Computed values

monoclinic BiBa₆Te₂At₃ (#12) by r2SCAN+rVV10 => mean Bader charge on barium atoms 1.28 e, mean Bader charge on bismuth atoms -1.88 e, mean Bader charge on tellurium atoms -1.53 e, mean Bader charge on astatine atoms -0.90 e
triclinic C₂₈H₂₂N₂Nd₂O₁₈ (#2) by r2SCAN+rVV10 => mean Bader charge on nitrogen atoms -1.38 e, mean Bader charge on hydrogen atoms 0.30 e, mean Bader charge on neodymium atoms 2.35 e, mean Bader charge on carbon atoms 0.51 e, mean Bader charge on oxygen atoms -1.27 e
SrIrPdGe2 (P4/nmm) by DFT (r2SCAN) => mean Bader charge on strontium atoms 1.41 e, mean Bader charge on iridium atoms -1.19 e, mean Bader charge on palladium atoms -0.57 e, mean Bader charge on germanium atoms 0.17 e
orthorhombic Ga₆Co₆Ca (#71) by DFT (r2SCAN) => mean Bader charge on calcium atoms 1.33 e, mean Bader charge on cobalt atoms -0.19 e, mean Bader charge on gallium atoms -0.03 e
galena (lead sulfide) (#225) by r2SCAN+rVV10 => mean Bader charge on lead atoms 1.05 e, mean Bader charge on sulfur atoms -1.05 e
orthorhombic barium carbonate (#59) by DFT (r2SCAN) => mean Bader charge on barium atoms 1.67 e, mean Bader charge on carbon atoms 2.31 e, mean Bader charge on oxygen atoms -1.33 e
Y5PdGa2 (Pbam) by DFT (r2SCAN) => mean Bader charge on yttrium atoms 1.43 e, mean Bader charge on palladium atoms -2.60 e, mean Bader charge on gallium atoms -2.27 e
hexagonal Dy₅Si₃C (#193) by DFT (r2SCAN) => mean Bader charge on dysprosium atoms 1.53 e, mean Bader charge on silicon atoms -1.89 e, mean Bader charge on carbon atoms -2.00 e
La10Al4Ge11 (C2/m) by DFT (r2SCAN) => mean Bader charge on lanthanum atoms 1.34 e, mean Bader charge on aluminum atoms 0.40 e, mean Bader charge on germanium atoms -1.36 e
monoclinic MoSbOF₉ (#14) by r2SCAN+rVV10 => mean Bader charge on molybdenum atoms 3.02 e, mean Bader charge on antimony atoms 3.40 e, mean Bader charge on oxygen atoms -0.62 e, mean Bader charge on fluorine atoms -0.64 e
trigonal Nb₃Se₄S₂ (#156) by r2SCAN+rVV10 => mean Bader charge on niobium atoms 1.60 e, mean Bader charge on selenium atoms -0.75 e, mean Bader charge on sulfur atoms -0.90 e
FeGeIrO6 (P-31c) by r2SCAN+U => mean Bader charge on iron atoms 1.99 e, mean Bader charge on germanium atoms 2.52 e, mean Bader charge on iridium atoms 2.05 e, mean Bader charge on oxygen atoms -1.09 e
monoclinic Bi₂Sr₆AsSe (#14) by r2SCAN+rVV10 => mean Bader charge on strontium atoms 1.36 e, mean Bader charge on bismuth atoms -2.17 e, mean Bader charge on arsenic atoms -2.15 e, mean Bader charge on selenium atoms -1.66 e
trigonal Be₈ReMo₃ (#156) by DFT (r2SCAN) => mean Bader charge on molybdenum atoms -0.41 e, mean Bader charge on rhenium atoms -3.45 e
hexagonal Pt₂Pd₃Ba (#191) by DFT (r2SCAN) => mean Bader charge on barium atoms 1.34 e, mean Bader charge on palladium atoms -0.14 e, mean Bader charge on platinum atoms -0.46 e
Ba2Y3S6 (C2/m) by r2SCAN+rVV10 => mean Bader charge on barium atoms 1.40 e, mean Bader charge on yttrium atoms 1.97 e, mean Bader charge on sulfur atoms -1.45 e
cubic Pt₇Pd (#225) by DFT (r2SCAN) => mean Bader charge on palladium atoms 0.19 e, mean Bader charge on platinum atoms -0.03 e
orthorhombic Nb₄InTe₈ (#44) by r2SCAN+rVV10 => mean Bader charge on indium atoms 0.77 e, mean Bader charge on niobium atoms 1.15 e, mean Bader charge on tellurium atoms -0.67 e
rhombohedral CdFeSnP₃O₁₂ (#161) by r2SCAN+U => mean Bader charge on cadmium atoms 1.47 e, mean Bader charge on iron atoms 2.09 e, mean Bader charge on tin atoms 2.77 e, mean Bader charge on phosphorus atoms 3.91 e, mean Bader charge on oxygen atoms -1.50 e
rhombohedral Rh₃Sr₂Si (#166) by DFT (r2SCAN) => mean Bader charge on strontium atoms 1.25 e, mean Bader charge on rhodium atoms -0.82 e, mean Bader charge on silicon atoms -0.04 e
monoclinic MgBaSiSe₄ (#11) by r2SCAN+rVV10 => mean Bader charge on barium atoms 1.50 e, mean Bader charge on magnesium atoms 1.67 e, mean Bader charge on silicon atoms 2.25 e, mean Bader charge on selenium atoms -1.36 e
rhombohedral Al₂Mg₇Ca₃ (#166) by DFT (r2SCAN) => mean Bader charge on calcium atoms 1.29 e, mean Bader charge on magnesium atoms 0.31 e, mean Bader charge on aluminum atoms -3.00 e
NaCl-type lithium hydride by DFT (r2SCAN) => mean Bader charge on lithium atoms 0.87 e, mean Bader charge on hydrogen atoms -0.87 e
hexagonal Co₅Si₃ (#193) by DFT (r2SCAN) => mean Bader charge on cobalt atoms -0.18 e, mean Bader charge on silicon atoms 0.30 e
rhombohedral Pu₂AsS (#166) by DFT (r2SCAN) => mean Bader charge on plutonium atoms 1.51 e, mean Bader charge on arsenic atoms -1.59 e, mean Bader charge on sulfur atoms -1.43 e
K2SrP2O6 (C2/m) by DFT (r2SCAN) => mean Bader charge on potassium atoms 0.87 e, mean Bader charge on strontium atoms 1.69 e, mean Bader charge on phosphorus atoms 3.03 e, mean Bader charge on oxygen atoms -1.58 e
monoclinic Pd₂Ca₈Sb (#12) by DFT (r2SCAN) => mean Bader charge on calcium atoms 1.14 e, mean Bader charge on palladium atoms -3.34 e, mean Bader charge on antimony atoms -2.43 e
trigonal PtAcGeO₆ (#149) by DFT (r2SCAN) => mean Bader charge on platinum atoms 1.82 e, mean Bader charge on actinium atoms 2.43 e, mean Bader charge on germanium atoms 2.51 e, mean Bader charge on oxygen atoms -1.13 e
skutterudite iridium triarsenide by DFT (r2SCAN) => mean Bader charge on iridium atoms -0.26 e, mean Bader charge on arsenic atoms 0.09 e
Ca2Ni6P5 (I4/mmm) by DFT (r2SCAN) => mean Bader charge on calcium atoms 1.36 e, mean Bader charge on nickel atoms 0.09 e, mean Bader charge on phosphorus atoms -0.65 e
Ag2Zn3Al (C2/m) by DFT (r2SCAN) => mean Bader charge on silver atoms -0.34 e, mean Bader charge on zinc atoms -0.01 e, mean Bader charge on aluminum atoms 0.70 e
orthorhombic Pu₂US₄ (#55) by DFT (r2SCAN) => mean Bader charge on uranium atoms 1.96 e, mean Bader charge on plutonium atoms 1.63 e, mean Bader charge on sulfur atoms -1.31 e